According to PET-OMat-S (machine-learned potential), In3Al2N4Sb (space group Imm2) has a volume of 18.1 A^3/atom.

According to DFT (PBEsol), In₂GaAl₃Sb₆ (space group C222) has a formation energy of -0.10 eV per atom.